First-principles data

## Cu4ZnAl (C2/m), -0.75% biaxial strain in the (100) plane
PBEsol results
lowest optical phonon at the zone centre (negative if imaginary): 126.4 cm⁻¹